At the HSE06 hybrid DFT level, Li on Al's site next to a vacancy of N in wurtzite AlN in P63mc (charge -2, spin 1/2, about Cs symmetry, nucleus: Al with 3 N at 1.92 to 1.96 Å, 2.99 Å from the atom with the most spin, mean of 2 alike) shows a local spin population from Voronoi analysis of 0.154 electrons, an atomic s spin population ρs (PAW sphere) of 0.009 electrons, an integrated p spin density inside the atomic PAW sphere of 0.026 electrons and an atomic d spin population ρd (PAW sphere) of 0.015 electrons.
According to RPBE//r2SCAN+rVV10, the reaction O-Ni(acac)* + N2H4 → O-Ni(NHNH2)* + Hacac (co-reactant's ligand exchange; following O-H* + Ni(acac)2 → O-Ni(acac)* + Hacac; the grafted Ni is bonded to one O and one OH of the surface) on α-cristobalite SiO₂(101) with single silanols (one OH per surface Si) at 4.9 per nm² (1.63 nm² cell) (remark: r2SCAN+rVV10 missed its lab check on barriers; a spin crossing wasn't calculated) has a forward barrier, highest climb from a minimum to a saddle point of 1.18 eV, a transition state energy with respect to the isolated reactants of 0.25 eV, an activation energy of the reverse step, largest rise from a minimum to a saddle of 0.18 eV and a max(Ej − Ei) over all states i and later states j of the reaction path, including the desorbed state of 1.18 eV.
At the r2SCAN meta-GGA level, Ge_La-N_O in A-La₂O₃ (charge 0, on the O site with 4 La at 2.37 to 2.45 Å) (remark: such values missed their lab check, which had only other elements) shows a ΔEB(La 3d) w.r.t. perfect bulk (initial-state approx., 1 atom, 2.9 Å from defect center) of 0.05 eV, a mean initial-state La 3d binding energy shift of 2 atoms at 3.1 Å from the defect centre, relative to the pristine crystal of 0.03 eV, a ΔEB(La 3d) w.r.t. perfect bulk (initial-state approx., 1 atom, 3.8 Å from defect center) of 0.16 eV, a mean initial-state La 3d binding energy shift of 2 atoms at 3.9 Å from the defect centre, relative to the pristine crystal of 0.04 eV and a mean initial-state La 3d binding energy shift of 2 atoms at 5.6 Å from the defect centre, relative to the pristine crystal of -0.36 eV.
At the r2SCAN ΔSCF on r2SCAN+rVV10 geometries level, a Br atom (bonded to Si, and to Hf of the surface; one of 2 alike) of intact adsorbed SiBr4 on hydroxylated monoclinic HfO₂(-111) surface (2.3 terminal OH/nm², 2.3 bridging OH/nm²) (coverage 0.76 per nm²) (remark: its lab check passed, but had no case like this; partly dissociated, with a bond stretched by over 18%; at best metastable, as a reacted form is lower) shows a Br 3d5/2 binding energy (referenced to the vacuum level of the adsorbate-free surface, calibrated to one measured line) of 74.09 eV.
At the RPBE level, B diffusion along the Σ13 (31-40)[0001] symmetric tilt grain boundary in hcp Ru (remark: the same calculation in r2SCAN missed its lab check) shows a ΔE_sub of B relative to the most stable B state there of 0.61 eV and an interstitial B energy relative to the most stable B site there of 0.00 eV.
At the DD-PBE0 on HSE06 geometries level, Ge_Zr-Sr_Zr in monoclinic O₂Zr in P2₁/c, No. 14 (charge -1, spin 1/2, about C1 symmetry, nucleus: Zr with 7 O at 2.00 to 2.36 Å, 2.15 Å from the atom with the most spin) (remark: this charge is never the stable one; the isotropic part lacks core polarization) shows a ⁹¹Zr anisotropic hyperfine coupling constant b (A∥ = a + 2b) of -0.61 MHz.
According to HSE06 on r2SCAN geometries, a Zn atom (neighbours O at 1.97, 2.07 and 2.08 Å; nearest metal Ga at 2.85 Å; 3.69 Å from the defect) with the most spin in its sphere at an O vacancy holding one H (charge 0; as H on metal; the missing O was bonded to 1 Ga and 3 Zn; nearest metals Ga at 1.7 Å, Zn at 2.0 Å, Zn at 2.8 Å, Zn at 3.1 Å and Ga at 3.5 Å) in amorphous ternary oxide containing gallium and zinc in a mole ratio of 1 to 2 (remark: a learned potential made the glass; the structure isn't a minimum in HSE06; it may ionize in a larger cell; this form is never the stable one in HSE06) has a s contribution to the local spin moment in the PAW sphere of 0.158 electrons, a p component of the local spin magnetization in the PAW sphere of 0.058 electrons and a spin-up minus spin-down d occupation in the atom's PAW sphere of -0.008 electrons.
At the ωB97X-V level, an intermediate of the gas-phase ligand exchange Mo(N(CH3)2)4 + AlH3 → MoH(N(CH3)2)3 + AlH2(N(CH3)2) (singlet, with both the old and the new bonds) shows a Mo-N bond length (bond that breaks during the reaction) of 2.13 Å, a Mayer bond order of the reaction's scissile Mo–N bond of 0.56, an Al-H bond length (bond that breaks during the reaction) of 1.65 Å, a Mayer bond order of the reaction's scissile Al–H bond of 0.61, a molybdenum–hydrogen distance for the bond that the reaction forms of 1.96 Å and a Mo-H Mayer bond order (bond formed by the reaction) of 0.30.
According to HSE06//r2SCAN+rVV10, the removal of one surface atom as GeH(g) on Si₀.₅Ge₀.₅(100)-p(2×2) buckled dimers + 1.6 H/nm² (adsorbed on the bare surface) (1.23 nm² cell) (remark: not checked against measurements; an upper bound; one random arrangement of the alloy) has a ΔE_removal at the most favorable site found, with any ligands drawn from the surface of 5.73 eV.
At the r2SCAN meta-GGA level, Sn_In-V_As in CuAu-type In₀.₅Ga₀.₅As (In and Ga in alternate (001) planes (the real alloy is mostly random), charge 0) shows a q_Bader(As) averaged over 2 atoms 4.0 Å from the defect center of -0.67 e, a Bader effective charge of an individual As atom at a distance of 4.2 Å from the defect center of -0.69 e, a Bader effective charge of an individual Ga atom at a distance of 4.3 Å from the defect center of 0.66 e, a Bader effective charge of an individual As atom at a distance of 4.4 Å from the defect center of -0.69 e, a Bader effective charge of an individual In atom at a distance of 4.4 Å from the defect center of 0.70 e and a Bader effective charge of an individual Ga atom at a distance of 4.4 Å from the defect center of 0.67 e.
At the r2SCAN with a full core hole level, an O atom (neighbours Zn at 1.98 Å (which has 4 O), In at 2.10 Å (4 O), Zn at 2.11 Å (4 O), In at 2.17 Å (5 O); 2.49 Å from the defect) at an O vacancy (charge +2; the missing O was bonded to 1 In, 1 Ga and 1 Zn; nearest metals Ga at 2.1 Å, In at 2.5 Å, Zn at 2.5 Å, In at 3.3 Å and Ga at 3.4 Å) in low-density a-InGaZnO₄ (ρ = 4.75 g/cm³) (1 eV broadening, energy scale calibrated to ZnO's measured peak) (remark: not checked against measurements; a learned potential made the glass) shows an O K-edge absorption cross section at the 1st of 3 peaks of 1.19 Mb, a σ_abs at O K-edge peak 2 of 3 of 0.68 Mb and a peak absorption cross section σ_peak at the oxygen K edge (3rd peak out of 3) of 0.47 Mb.
According to LAK on r2SCAN geometries, a Zn atom (bonded to 4 O; 2.23 Å from the defect) at an O vacancy (charge +2; the missing O was bonded to 2 Ga and 2 Zn; nearest metals Ga at 1.9 Å, Zn at 2.2 Å, Zn at 2.3 Å, Ga at 3.3 Å and Zn at 3.6 Å) in amorphous ternary oxide containing gallium and zinc in a mole ratio of 1 to 1 (remark: such values missed their lab check; a learned potential made the glass; includes a lasting rearrangement of the glass) has a ⁶⁷Zn quadrupole coupling constant (C_Q) of 42.0 MHz.